Calculated properties

Calculations on interstitial Ru in wurtzite GaN (P63mc) (charge +1, spin 1/2, about Cs symmetry, nucleus: Ga with 4 N at 1.90 to 1.94 Å, 4.2 Å from the atom with the most spin) with DD-PBE0 on HSE06 geometries (remark: this charge is never the stable one) yield a quadrupole coupling eQVzz/h of ⁶⁹Ga of 1.67 MHz and a net spin on the atom (in its Voronoi cell) of 0.025 electrons. With HSE06, we obtain for an N atom (bonded to 3 Si at 1.73 to 1.77 Å; 2.8 Å from the defect's centre; 0.3 Å into the amorphous SiO2 from the interface) at a regular Si-Si bond with added S (charge 0; 0.9 Å into the Si from the interface) in a stack of nitrided SiO<sub>2</sub>/Si(001) (remark: one small model of the interface) an intrinsic-atomic-orbital (IAO) charge of N (ground state) of -1.12 e. Calculations on a W atom (bonded to 5 Se at 2.47 to 2.55 Å; 2.6 Å from the defect's centre; 3.0 Å into the monolayer WSe2 from the other interface) at a Se vacancy (charge -2; 1.6 Å into the monolayer WSe2 from the interface) in a stack of amorphous HfO<sub>2</sub>/monolayer WSe<sub>2</sub> stack with PBEsol ΔSCF on HSE06+D3(BJ) geometries (remark: atoms' shifts narrowly missed their lab check; one small model of the interface) yield a core-level W 4f binding-energy shift (relative to the mean line inside the monolayer WSe2 without the defect) of -1.15 eV, an initial-state part of the W 4f shift (relative to the mean line inside the monolayer WSe2 without the defect) of -1.09 eV and a final-state (screening) part of the W 4f shift (relative to the mean line inside the monolayer WSe2 without the defect) of -0.06 eV. Calculations on polar orthorhombic (Pca21) ZrO2 with uncompensated vacancies on 1.56% of the O sites (clamped to the polar phase's (001) plane at +2% biaxial strain, in its own lowest orientation, Zr32O63 cell) with r2SCAN+rVV10 yield an effective coordination number of Zr of 6.5, a mean bond length of Zr of 2.154 Å, an effective coordination number of O of 3.3 and a mean bond length of O of 2.153 Å. Calculations on an oxygen vacancy (V_O) in the vicinity of the β-Ga<sub>2</sub>O<sub>3</sub>(-201)/amorphous Al<sub>2</sub>O<sub>3</sub> interface (3.7 Å into the amorphous Al2O3 from interface 1, at a site bonded to 3 Al) with HSE06 (remark: one site in one model; one charge is only metastable; a lower structure may be missing; this method missed its lab check; includes rebonding) yield a vertical level above valence band of β-Ga2O3 (charge +1 to +2) of 1.81 eV, a relaxation energy after the vertical transition (charge +1 to +2) of 2.51 eV and a mass-weighted displacement ΔQ between the charge states (+2/+1) of 10.6 amu^½ Å. With LDA on r2SCAN+rVV10 geometries, we obtain for a slab model of the orthorhombic Pca21 HfO<sub>2</sub> (111) surface (free-standing, 10 cation layers) (polar axis c, with 1 × (F⁻ added on the positive face and O replaced by F on the negative face) per 45 Å² cell) (remark: not checked against measurements) a surface energy (mean of both faces, relative to the crystal and free HF and H2O at 0 K) of 1.0 J/m2, an energy relative to the bulk monoclinic (P21/c) phase and free HF and H2O at 0 K of 194.4 meV per cation, an energy of the crystal that it was cut from relative to the bulk monoclinic (P21/c) phase of 48.6 meV per cation, an energy change from the bare film (per pair of charges put on the faces, taking up HF and giving off H2O, negative if favorable) of -4.616 eV and a vacuum level at the polarization's positive face minus that at its negative face of 0.83 eV. Calculations on CH3NCH2 adsorbed on Al-terminated Ni2Al3(10-11) with optB88-vdW//rev-vdW-DF2 (remark: the same calculation in rev-vdW-DF2 missed its lab check on binding energies) yield a harmonic free energy of adsorption at 10 Pa (200 °C) of -1.23 eV, a harmonic free energy of adsorption at 10 Pa (300 °C) of -0.95 eV and a harmonic free energy of adsorption at 10 Pa (400 °C) of -0.67 eV. With r2SCAN ΔSCF on r2SCAN+rVV10 geometries, we obtain for an O atom (bonded to 2 Si of the surface) of reacted SOCl2 (split into Cl2S (with no bond to the surface) and O (on Si)) on Cl-terminated Si(100)-(2×1) (one Cl per dimer atom) (coverage 0.85 per nm²) (remark: its lab check passed, but had no case like this; other products may be lower) a core-level O 1s binding energy (from the vacuum level of the adsorbate-free surface, calibrated to one measured line) of 537.02 eV.